{"compound": "α-cristobalite SiO2 (101) with silanol number α_OH = 4.9 nm⁻² (single silanols)", "system": "surface O atom (bonded to H and Si, and to Al of the adsorbate; level with the adsorbate-free surface's top heavy atom) beside the adsorbed product of the step O-AlMe(OiPr)* → O-AlHMe* + Me2C=O (earlier: AlMe2(OiPr) monomer binds at O-H and loses Me as CH4), coverage 0.61 per nm²", "method": "r2SCAN+rVV10", "remark": "the product may have lower forms", "oxygen–hydrogen bond length [angstrom]": 0.97, "oxygen–silicon bond length [angstrom]": 1.69, "interatomic distance of the O-Al bond (substrate to adsorbate) [angstrom]": 1.99}